DFT results

Compound	Symmetry	Method	Result
C2 P1 Ta3	P63/mmc	DFT (r2SCAN)	volume 12.6 Å³/atom
N4 Sc2 Y1 Zr1	P2/m	DFT (r2SCAN)	computed band gap 0.00 eV